Calculated properties

Formula  Symmetry  Case  Method  Remark  Result
ordered WSe$_{1.5}$Te$_{0.5}$  -  2D sheet  PBE0@PBE  doubtful  ionization potential 5.7 eV
SnWO5  Pmc21  -  r²SCAN+SOC  -  electron band mass 1.25 m_e